bare Ru(0001), surface Ru atom (bonded to 9 Ru, and to 2 C and Co of the adsorbate; 0.1 Å above the adsorbate-free surface's top heavy atom; one of 2 alike) beside intact adsorbed dicobalt hexacarbonyl tert-butylacetylene, coverage 0.63 per nm² | r2SCAN+rVV10 (remark: partly dissociated, with a bond stretched by over 18%) | shortest bond length Ru-Ru: 2.64 Å | longest bond length Ru-Ru: 2.77 Å | shortest bond length Ru-C (to the adsorbate): 2.07 Å | longest bond length Ru-C (to the adsorbate): 2.17 Å | bond length Ru-Co (to the adsorbate): 2.58 Å
interstitial Ru inside the layer in free-standing monolayer 2H-WSe2 | dielectric-dependent range-separated hybrid r2SCAN | most stable charge with Fermi level in mid gap: 0.00 e | highest stable charge: 1 e | lowest stable charge: -1 e
a-In-Ga-O (cation ratio In:Ga = 1:1), O atom (bonded to 1 In and 2 Ga; 3.26 Å from the defect) at an O vacancy (charge +2; the missing O was bonded to 1 In and 2 Ga; nearest metals In at 2.4 Å, Ga at 2.9 Å, In at 3.3 Å, Ga at 3.4 Å and Ga at 3.5 Å) | r2SCAN meta-GGA (remark: such values missed their lab check; a learned potential made the glass; includes a lasting rearrangement of the glass) | quadrupole coupling C_Q of ¹⁷O: 4.66 MHz | field-gradient asymmetry η: 0.40
chlorine-terminated Si₀.₅Ge₀.₅ (100) in the 2×1 reconstruction with singly capped dimer atoms, recoil ejection of GeCl from the surface, kick along the outward normal to the group GeCl as a whole, which has 3 Ge-Si bonds to the surface and whose Ge lies 2.09 Å below the highest atom, 1.22 nm² cell at 0 K, one trajectory after a recoil of 7.903 eV | r2SCAN molecular dynamics | force pulling the GeCl back (at 163.48 fs): 0.77 eV/Å | force pulling the GeCl back (at 211.18 fs): 0.48 eV/Å
amorphous SiO₂ network averaging 1/6 OH group per Si atom (model stoichiometry Si₃₆O₇₅H₆), reaction Si-OH + H2S → Si-SH + H2O of one molecule with one Si-OH bond, at one 1.61 Å bond picked for a low transition state, with the attacked Si bonded to 4 O, and the leaving O to 1 H and 1 Si at an angle of 119° to the bond | rev-vdW-DF2 on r2SCAN+rVV10 geometries (remark: not checked against measurements; the glass is a bond-switching model) | energy of the molecule beside the bond before it reacts (relative to the free gas and the empty glass): -0.46 eV
HfF₄(100) surface, ligand transfer F* + SiBr4 → Br* + SiFBr3, which hands Br to a top Hf atom (originally bonded to 6 F), 1.52 nm² cell | transition-state theory on ωB97M-V//r2SCAN+rVV10 (remark: r2SCAN+rVV10 missed its lab check on barriers) | log10 of the rate of crossing the barrier in s⁻¹ (from the gas at 1 Torr, per free site, 150 °C): -3.4 | log10 of the rate of crossing the barrier in s⁻¹ (from the gas at 1 Torr, per free site, 250 °C): -2.8 | log10 of the rate of crossing the barrier in s⁻¹ (from the gas at 1 Torr, per free site, 350 °C): -2.3 | log10 of the rate constant of crossing the barrier in s⁻¹ (from the adsorbed state, 150 °C): 2.2 | log10 of the rate constant of crossing the barrier in s⁻¹ (from the adsorbed state, 250 °C): 4.0 | log10 of the rate constant of crossing the barrier in s⁻¹ (from the adsorbed state, 350 °C): 5.3
alpha-Al2O3 (space group R-3c), Pt on Al's site, charge 0, spin 1/2, about C1 symmetry, nucleus: Pt with 6 O at 2.00 to 2.19 Å, part of the defect and with the most spin | PBEsol on HSE06 geometries (remark: transition-metal guests' couplings missed their lab check; the orbital term is left out, and may be large) | axial ¹⁹⁵Pt hyperfine coupling b (A∥ = a + 2b): 273 MHz
rutile GeO₂ (space group P4₂/mnm, No. 136), Fe_Ge defect, charge -1, spin 5/2, about D2h symmetry, nucleus: Ge with 6 O at 1.85 to 1.93 Å, 3.42 Å from the atom with the most spin, mean of 4 alike | HSE06 hybrid DFT | quadrupole coupling eQVzz/h of ⁷³Ge: 11.7 MHz | field-gradient asymmetry η: 0.43 | net spin on the atom (in its Voronoi cell): 0.003 electrons | net s spin on the atom (in its PAW sphere): 0.001 electrons | net p spin on the atom (in its PAW sphere): 0.001 electrons | net d spin on the atom (in its PAW sphere): 0.001 electrons
the reaction AlCl3F* → AlCl3* + F* on Al-terminated Al3Ta(110) precovered with 8.6 F per nm², 1.4 nm² cell | rev-vdW-DF2 (remark: this method missed its lab check on clean surfaces' barriers; the surface itself rearranges; an adsorbed state may be short-lived; only an estimate, as no saddle converged) | activation barrier from the adsorbed reactant: 1.79 eV
amorphous In2O3, In atom (bonded to 5 O; 2.61 Å from the defect) at interstitial H (charge +1; as a hydroxyl; nearest metals In at 2.6 Å, In at 2.6 Å, In at 2.6 Å, In at 2.7 Å and In at 2.8 Å) | HSE06 on r2SCAN geometries (remark: such values missed their lab check, which had only other elements; a learned potential made the glass) | quadrupole coupling C_Q of ¹¹⁵In: -155 MHz
adsorbed BH₂ on Ir(211) with preadsorbed F at 12.8 atoms/nm², 1.09 nm² cell | rev-vdW-DF2 (remark: a bond is so stretched that an adsorbate may be little more than its pieces; the layer rearranges into a higher form than its reference, and a lower one may exist) | net Bader charge on the adsorbate: 0.46 e | work function change on adsorption: -0.29 eV | highest harmonic wavenumber of the adsorbate: 2596 cm-1
the first intermediate in the aqueous cleavage of the Si-O bond of Si(OH)3-OH by H2PO4⁻, 3 further explicit waters, etchant at 1 mol/L, associative path; at this point: adduct | B3LYP-D4/C-PCM | Si-O distance (bond to the leaving group): 1.694 Å